Calculated properties

a-InGaZnO4, Ga atom (neighbours O at 1.87, 1.89, 2.05 and 2.12 Å; H at 1.56 Å; nearest metal Zn at 2.89 Å; 1.56 Å from the defect) at an O vacancy holding one H (charge -1; as H on metal; the missing O was bonded to 1 In and 3 Ga; nearest metals Ga at 2.0 Å, Ga at 2.2 Å, Ga at 2.5 Å, In at 2.5 Å and In at 2.9 Å) by LAK on r2SCAN geometries (remark: such values missed their lab check; a learned potential made the glass; metals trap two of the electrons, and in HSE06 such forms are almost never as stable as charge +1) => quadrupole coupling C_Q of ⁷¹Ga -27.8 MHz, field-gradient asymmetry η 0.62
amorphous In-Ga oxide (In:Ga = 1:1), Ga atom (bonded to 4 O; 3.79 Å from the defect) at an O vacancy holding one H (charge +1; as H on metal; the missing O was bonded to 3 In and 1 Ga; nearest metals Ga at 1.8 Å, In at 2.3 Å, In at 2.4 Å, Ga at 3.2 Å and In at 3.3 Å) by DFT (r2SCAN) (remark: such values missed their lab check; a learned potential made the glass) => quadrupole coupling C_Q of ⁷¹Ga 29.5 MHz, field-gradient asymmetry η 0.26
amorphous phase of In-Ga-Zn-O with 3:1:1 cation stoichiometry, Ga atom (neighbours O at 1.84, 1.88 and 1.89 Å; H at 1.59 Å; nearest metal Ga at 2.88 Å; 1.59 Å from the defect) at an O vacancy holding one H (charge -1; as H on metal; the missing O was bonded to 2 In and 1 Ga; nearest metals Ga at 1.9 Å, In at 2.2 Å, In at 2.5 Å, In at 3.5 Å and In at 3.7 Å) by LAK on r2SCAN geometries (remark: such values missed their lab check; a learned potential made the glass; it may ionize in a larger cell; metals trap two of the electrons, and in HSE06 such forms are almost never as stable as charge +1) => quadrupole coupling C_Q of ⁷¹Ga 16.6 MHz, field-gradient asymmetry η 0.78
amorphous phase of In-Ga-Zn-O with 2:2:1 cation stoichiometry, Ga atom (bonded to 4 O at 1.82 to 1.88 Å) (the lower in coupling of 2 such), non-defective cell, melt-quench realization 8 by r2SCAN with semicore states (remark: such values missed their lab check; a learned potential made the glass) => quadrupole coupling C_Q of ⁷¹Ga 14.7 MHz
amorphous phase of In-Ga-Zn-O with 4:2:3 cation stoichiometry, Ga atom (bonded to 4 O; 3.83 Å from the defect) at an O vacancy (charge 0; the missing O was bonded to 2 In and 2 Ga; nearest metals Ga at 1.5 Å, Ga at 1.9 Å, In at 2.4 Å, In at 2.5 Å and Zn at 3.5 Å) by HSE06 on r2SCAN geometries (remark: such values missed their lab check; a learned potential made the glass; it may ionize in a larger cell) => quadrupole coupling C_Q of ⁷¹Ga -7.5 MHz
amorphous ternary oxide containing indium and gallium in a mole ratio of 3 to 1, Ga atom (bonded to 5 O; 3.88 Å from the defect) at an O vacancy holding one H (charge +1; as H on metal; the missing O was bonded to 1 In and 2 Ga; nearest metals Ga at 1.8 Å, Ga at 2.2 Å, In at 2.3 Å, In at 3.2 Å and Ga at 3.2 Å) by DFT (r2SCAN) (remark: such values missed their lab check; a learned potential made the glass) => quadrupole coupling C_Q of ⁷¹Ga 5.7 MHz, field-gradient asymmetry η 0.11
amorphous phase of In-Ga-Zn-O with 1:3:2 cation stoichiometry, Ga atom (with a share of the trapped electrons; neighbours O at 1.87, 1.90 and 1.91 Å; nearest metal Ga at 2.49 Å; 4.19 Å from the defect) at interstitial H (charge -1; as a hydroxyl; nearest metals Zn at 2.3 Å, Ga at 2.4 Å, Ga at 2.4 Å, In at 2.8 Å and In at 3.2 Å) by DFT (r2SCAN) (remark: such values missed their lab check; a learned potential made the glass; metals trap two of the electrons, and in HSE06 such forms are almost never as stable as charge +1; includes a lasting rearrangement of the glass) => quadrupole coupling C_Q of ⁷¹Ga -20.4 MHz, field-gradient asymmetry η 0.52
amorphous ternary oxide containing indium and gallium in a mole ratio of 2 to 1, Ga atom (bonded to 4 O at 1.83 to 1.92 Å), non-defective cell, melt-quench realization 1 by HSE06 on r2SCAN geometries (remark: such values missed their lab check; a learned potential made the glass) => quadrupole coupling C_Q of ⁷¹Ga 15.9 MHz
amorphous ternary oxide containing gallium and zinc in a mole ratio of 5 to 1, Ga atom (bonded to 6 O; to 5 O without the defect; 3.56 Å from the defect) at interstitial H (charge -1; as H on metal; nearest metals Ga at 1.5 Å, Ga at 2.0 Å, Ga at 3.2 Å, Zn at 3.3 Å and Ga at 3.6 Å) by LAK on r2SCAN geometries (remark: such values missed their lab check; a learned potential made the glass; usually not the lowest form at this charge; includes a lasting rearrangement of the glass) => quadrupole coupling C_Q of ⁷¹Ga 18.9 MHz
amorphous phase of In-Ga-Zn-O with 2:1:1 cation stoichiometry, Ga atom (bonded to 4 O at 1.87 Å), non-defective cell, melt-quench realization 7 by HSE06 on r2SCAN geometries (remark: such values missed their lab check; a learned potential made the glass) => quadrupole coupling C_Q of ⁷¹Ga 14.7 MHz
amorphous In-Ga oxide (In:Ga = 1:5), Ga atom (bonded to 4 O; 3.49 Å from the defect) at interstitial H (charge -1; as H on metal; nearest metals Ga at 1.7 Å, In at 2.0 Å, Ga at 3.1 Å, Ga at 3.2 Å and Ga at 3.2 Å) by DFT (r2SCAN) (remark: such values missed their lab check; a learned potential made the glass; usually not the lowest form at this charge; includes a lasting rearrangement of the glass) => quadrupole coupling C_Q of ⁷¹Ga 27.7 MHz, field-gradient asymmetry η 0.28
amorphous phase of In-Ga-Zn-O with 1:2:1 cation stoichiometry, Ga atom (bonded to 4 O; 3.71 Å from the defect) at interstitial H (charge -1; as a hydroxyl; nearest metals Ga at 2.4 Å, In at 2.5 Å, Ga at 2.8 Å, Ga at 2.9 Å and In at 3.0 Å) by HSE06 on r2SCAN geometries (remark: such values missed their lab check; a learned potential made the glass; it may ionize in a larger cell; metals trap two of the electrons, and in HSE06 such forms are almost never as stable as charge +1; includes a lasting rearrangement of the glass) => quadrupole coupling C_Q of ⁷¹Ga 19.1 MHz
amorphous In-Ga-Zn oxide (In:Ga:Zn = 3:2:1), Ga atom (bonded to 4 O; 3.41 Å from the defect) at an O vacancy (charge 0; the missing O was bonded to 2 In and 1 Ga; nearest metals In at 1.8 Å, In at 2.3 Å, Ga at 2.6 Å, Ga at 3.0 Å and Ga at 3.3 Å) by DFT (r2SCAN) (remark: such values missed their lab check; a learned potential made the glass; it may ionize in a larger cell; the sign means little, as η is near 1) => quadrupole coupling C_Q of ⁷¹Ga -9.1 MHz, field-gradient asymmetry η 0.93
amorphous phase of In-Ga-Zn-O with 4:1:1 cation stoichiometry, Ga atom (bonded to 5 O; 3.44 Å from the defect) at interstitial H (charge +1; as a hydroxyl; nearest metals In at 2.7 Å, In at 2.8 Å, In at 2.9 Å, In at 3.0 Å and In at 3.1 Å) by DFT (r2SCAN) (remark: such values missed their lab check; a learned potential made the glass; includes a lasting rearrangement of the glass) => quadrupole coupling C_Q of ⁷¹Ga 15.2 MHz, field-gradient asymmetry η 0.30
amorphous ternary oxide containing gallium and zinc in a mole ratio of 1 to 1, Ga atom (bonded to 5 O; 2.82 Å from the defect) at an O vacancy holding one H (charge -1; as H on metal; the missing O was bonded to 3 Ga; nearest metals Ga at 1.8 Å, Ga at 1.9 Å, Ga at 2.3 Å, Zn at 3.1 Å and Zn at 3.2 Å) by DFT (r2SCAN) (remark: such values missed their lab check; a learned potential made the glass; metals trap two of the electrons, and in HSE06 such forms are almost never as stable as charge +1) => quadrupole coupling C_Q of ⁷¹Ga -19.8 MHz, field-gradient asymmetry η 0.45
amorphous phase of In-Ga-Zn-O with 1:3:6 cation stoichiometry, Ga atom (with a share of the trapped electrons; neighbours O at 1.85, 1.90 and 1.91 Å; nearest metal Ga at 2.37 Å; 4.1 Å from the defect) at an O vacancy holding one H (charge -1; as H on metal; the missing O was bonded to 1 Ga and 3 Zn; nearest metals Ga at 1.8 Å, Zn at 1.9 Å, Zn at 2.2 Å, Zn at 2.6 Å and Zn at 3.3 Å) by HSE06 on r2SCAN geometries (remark: such values missed their lab check; a learned potential made the glass; metals trap two of the electrons, and in HSE06 such forms are almost never as stable as charge +1) => quadrupole coupling C_Q of ⁷¹Ga -23.8 MHz, field-gradient asymmetry η 0.50